DFT results

crystal & symmetry & method & result \\
\hline
trigonal NiGaTeO6 & P-31c & HSE06 & maximum magnitude of the atomic-sphere moment μ(Ni) 1.78 μ_B; maximum magnitude of the atomic-sphere moment μ(O) 0.42 μ_B \\
rhombohedral Sr3Ni2Al7 & R-3m & r²SCAN & real part of the dielectric function at 633 nm -3.0; ε″(633 nm) 14 \\
cubic Ba4SiAs4 & P-43n & r²SCAN+rVV10 & me* 1.80 mₑ \\
Ti6MnCo5 & Immm & r²SCAN & magnetic moment per atom 0.3 μB per atom \\
orthorhombic Sc2SbSe & Pnma & r²SCAN & shear modulus μ 47.2 GPa; elastic modulus (E) 117 GPa; negative ratio of transverse to axial strain 0.24; calculated density 5.16 g/cm^3; inverse volume compressibility 75.9 GPa; universal elastic anisotropy index 0.25 \\
monoclinic Na3CeSb2S6 & C2/m & r²SCAN & E(VB) − E(VB−1) in the spin channel of the valence-band maximum 1.10 eV; energy distance to the opposite-spin VBM 1.10 eV \\
rhombohedral BiSb3 & R-3m & r²SCAN+rVV10 & CIE 1976 lightness 88; CIELAB red-green coordinate a* -2; color parameter b* -3; CIELAB chroma C* 4 \\
orthorhombic Pt6CuZn5 & Immm & r²SCAN & Pt 5d electron count per atom (filled states) 9.3; normalized first moment of the occupied Pt 5d projected density of states about EF -3.26 eV; Cu 3d electron count per atom (filled states) 9.8; normalized first moment of the occupied Cu 3d projected density of states about EF -2.43 eV; Zn 3d electron count per atom (filled states) 10; normalized first moment of the occupied Zn 3d projected density of states about EF -7.31 eV \\